## AgCuIn2S4 [#40]
PBEsol results
average bond length from Cu to its 4 closest atoms: 2.292 Å

## Cu2NiO4 [#74]
PBEsol results
average bond length from Cu to its 4 closest atoms: 1.925 Å

## AgClCu2S3Te [#8]
PBE results
average bond length from Cu to its 4 closest atoms: 2.350 Å
average bond length from Ag to its 4 closest atoms: 2.600 Å

## Ag6CuLiO4 [#23]
PBE results
average bond length from Cu to its 4 closest atoms: 2.114 Å

## CuAg2TeS3Cl [Cm]
PBE results
average bond length from Cu to its 4 closest atoms: 2.335 Å
average bond length from Ag to its 4 closest atoms: 2.597 Å